DFT results

According to r2SCAN+rVV10, Sr2GeSe2S2 [Ama2] has a vibrational Helmholtz free energy at 50 K of 30 meV atom⁻¹, a vibrational Helmholtz free energy at 100 K of 25 meV atom⁻¹, a vibrational Helmholtz free energy at 200 K of 4 meV atom⁻¹, a vibrational Helmholtz free energy at 298 K of -29 meV atom⁻¹, a vibrational Helmholtz free energy at 600 K of -170 meV atom⁻¹ and a vibrational Helmholtz free energy at 1000 K of -418 meV atom⁻¹.
According to r2SCAN, Sr2ZnTeS5 [Cmc21] (remark: signs depend on the cell's orientation) has a second-order nonlinear coefficient d31 of -60.3 pm/V, a second-order nonlinear coefficient d33 of -31.8 pm/V and a second-order nonlinear coefficient d32 of -2.05 pm/V.